DFT results

| compound | symmetry | system | theory | remark | energy relative to the P4/mmm ordering with 33% unlike pairs [meV atom⁻¹] |
|---|---|---|---|---|---|
| BaSrHf2O6 | P4/mmm | P4/mmm order with 67% unlike pairs | PBE | doubtful: it includes the strain energy of another functional's geometry | 1.901 |
| tetragonal Ba2FeNbO6 | P4/mmm, no. 123 | 67% unlike-species pairs, P4/mmm ordering | LDA+U | doubtful: it includes the strain energy of another functional's geometry | -17.05 |